Calculated properties

compound  symmetry  case  method  remark  result
amorphous O66.67Ti33.33  -  interstitial cobalt atom (Co_i), mean over sites, Fermi level at the valence band's top, against fcc Co  r2SCAN  the same calculation in HSE06 failed its lab check; a learned potential made the glass  ΔE_f (charge state +4) -5.61 eV
baddeleyite-type niobium oxynitride  P2_1/c  substitutional terbium impurity at the niobium site (Tb_Nb), in equilibrium with the phases into which the crystal would decompose  r²SCAN with HSE06 band edges  -  formation energy at the VBM for charge state -2 7.91 eV
α-NaFeO2-type SrHfN2  R-3m  interstitial N  HSE06  further charges may be stable  (+2/+1) double donor level above the valence band 0.14 eV; (+2/+1) double donor level below the conduction band 1.05 eV; (+1/−1) transition level above the valence band 0.83 eV; (+1/−1) transition level below the conduction band 0.36 eV
IrAsSe  Pbca  -  r2SCAN  -  EFG tensor eigenvalue V_zz for Ir -5.03 ×10²¹ V/m²; EFG asymmetry parameter η at the Ir site 0.85; magnitude of C_Q(Ir) 99.3 MHz; max. NQR freq. (Ir) 55.3 MHz
Zr2FeRu  P4/mmm  -  r²SCAN with spin–orbit coupling  -  magnetocrystalline anisotropy K -0.17 MJ/m³; E_MCA -0.070 meV per magnetic atom
Pb2Se5  P1  -  r²SCAN+rVV10  -  √⟨u²⟩ per Cartesian component for Pb at 298 K 0.146 Å; √⟨u²⟩ per Cartesian component for Se at 298 K 0.128 Å
In3PdIr2Mg3  P-62m  -  r2SCAN  -  magnitude of C_Q(Ir) 66.3 MHz; max. NQR freq. (Ir) 33.1 MHz
Ca3IrC3N3  P6_3/m  -  r2SCAN  -  EFG tensor eigenvalue V_zz for Ir 28.9 ×10²¹ V/m²; EFG asymmetry parameter η at the Ir site 0.00